compound	space group	system	method	remark	result
Ru self-diffusion along the coincidence interface of Ru(0001) with Ta-terminated WC-type TaN(0001)	-	domain-matched at 16:13 surface unit cells, 13.9° twist, TaN carrying strains of 2.2% and 2.2%	DFT-r2SCAN	this method missed its lab check; an idealized interface	[2-1-10] diffusion activation energy, migration plus any defect formation 3.72 eV; [01-10] diffusion activation energy, migration plus any defect formation 3.72 eV; activation energy in the easiest direction minus the bulk value -1.55 eV
pair of neutral C and Ar atoms in vacuum	-	lowest state found, E(AB) − E(A) − E(B)	scalar-relativistic ωB97M-V	not checked against measurements	V(r = 0.1 Å) 8156.3 eV; V(r = 0.125 Å) 5743.0 eV; V(r = 0.15 Å) 4260.3 eV; V(r = 0.2 Å) 2574.9 eV; V(r = 0.25 Å) 1656.9 eV; V(r = 0.3 Å) 1107.4 eV
interstitial H in amorphous In-Ga-Zn oxide (In:Ga:Zn = 1:2:1)	-	mean over samples	HSE06 (relaxed in HSE06) + transition-state theory with r2SCAN prefactors	a learned potential made the glass; the activation energy is too high, to judge by measurements	common logarithm of the defect's diffusion coefficient in cm² s⁻¹, charge state +1, 100 °C -19.0; common logarithm of the defect's diffusion coefficient in cm² s⁻¹, charge state +1, 200 °C -15.3; common logarithm of the defect's diffusion coefficient in cm² s⁻¹, charge state +1, 300 °C -12.9; common logarithm of the defect's diffusion coefficient in cm² s⁻¹, charge state +1, 400 °C -11.1
hexagonal tungsten carbide	P-6m2, hexagonal	unsupported (0001) film with a thickness of 2.41 nm, made, 17 atomic planes, both outermost planes W, [11-20] transport at 300 K	RPBE on rescaled r2SCAN geometries	not checked against measurements	G_ball/W (ΔEF = -0.2 eV) 13.3 G₀/nm; G_ball/W (ΔEF = -0.1 eV) 11.4 G₀/nm; G_ball/W (ΔEF = +0.1 eV) 8.93 G₀/nm; G_ball/W (ΔEF = +0.2 eV) 8.03 G₀/nm
amorphous InGaO_x (In/Ga = 3/1)	-	O atom (bonded to 3 In at 2.06 to 2.10 Å), no defects, quench #1	DFT-r2SCAN	such values missed their lab check; a learned potential made the glass	electric quadrupole coupling constant C_Q of the O-17 nucleus 6.05 MHz; quadrupolar asymmetry 0.54
wurtzite gallium nitride	P63mc, hexagonal	Hg_Ga, growth conditions chosen to minimise the dopant's formation energy, chemical potentials of 0 eV (Hg) and -0.27 eV (Ga) referenced to the elements	r2SCAN with HSE06 band edges	not converged with the cell's size; the defect may not keep this charge in a larger cell; not checked against measurements	energy of formation for net charge +1 with the electron chemical potential at the VBM 5.42 eV
amorphous multicomponent oxide with In, Ga and Zn cations in a mole ratio of 1:1:2	-	O atom (bonded to 1 In and 3 Zn; 2.69 Å from the defect) at an O vacancy holding two H (charge 0; as two H on metals; the missing O was bonded to 1 In and 3 Zn; nearest metals Zn at 1.8 Å, In at 2.1 Å, Zn at 2.1 Å, Zn at 2.6 Å and Zn at 3.5 Å)	HSE06 on r2SCAN geometries	such values missed their lab check; a learned potential made the glass	electric quadrupole coupling constant C_Q of the O-17 nucleus -1.53 MHz
freestanding HfO2 membrane with (110) faces and 6 cation layers, derived from the tetragonal P42/nmc polymorph	-	indexed with a = 3.6 Å, b = 3.6 Å, c = 5.2 Å, coverage of 4 H2O per 26 Å² on each surface	one-shot HSE06 on r2SCAN+rVV10 orbitals and geometries	the same calculation in r2SCAN+rVV10 missed its lab check; the bare film was held to its symmetry	E_ads per H2O on the clean slab (negative if exothermic) -1.079 eV
tetragonal copper dialuminide	I4/mcm, tetragonal	sulfur trapped by the copper vacancy, S coordinated by 5 Al and 1 Cu, one Al atom displaced from its own site onto the Cu sublattice	PBEsol on rescaled r2SCAN geometries	not checked against measurements	Eb of interstitial S to the vacancy (no ZPE, Eb > 0 for attraction) 0.59 eV; vacancy trap binding energy for the sulfur interstitial (attraction positive, r2SCAN ZPVE included) 0.60 eV
low-density SiO2 glass	-	reaction Si-O + HF → Si-F + H-O of one molecule with one Si-O bond, single typical site: bond length 1.62 Å, Si under attack with 4 O neighbors, departing O with 2 Si neighbors and a bond angle of 125°	r2SCAN on r2SCAN+rVV10 geometries	the same calculation in r2SCAN+rVV10 missed its lab check on reaction energies; the glass is a bond-switching model; the attacked bond doesn't fully break	energy of the product minus that of the free molecule plus the empty glass 0.70 eV
pair of neutral He and Zr atoms in vacuum	-	lowest state identified, spin-unrestricted SCF	scalar-relativistic r2SCAN	-	spin-squared expectation value ⟨S²⟩ at 0.3 Å 6.01; spin-squared expectation value ⟨S²⟩ at 0.35 Å 6.01; spin-squared expectation value ⟨S²⟩ at 0.4 Å 6.01; spin-squared expectation value ⟨S²⟩ at 0.45 Å 6.01; spin-squared expectation value ⟨S²⟩ at 0.5 Å 6.01; spin-squared expectation value ⟨S²⟩ at 0.6 Å 6.00
hexagonal Ni2Ga	P63/mmc, hexagonal	relaxed using the r2SCAN functional	LAK + Boltzmann transport with a constant mean free path	not checked against measurements; the lattice has imaginary phonons at 295 K in one or more functionals	relative resistivity change in a transverse magnetic field (orbital effect, averaged over three axes, B times mean free path of 100 T nm) 0.39 %; relative resistivity change in a transverse magnetic field (orbital effect, averaged over three axes, B times mean free path of 1000 T nm) 16 %; orbital Δρ∥/ρ0 averaged over three axes at Bℓ = 100 T·nm 0.14 %; orbital Δρ∥/ρ0 averaged over three axes at Bℓ = 1000 T·nm 3.9 %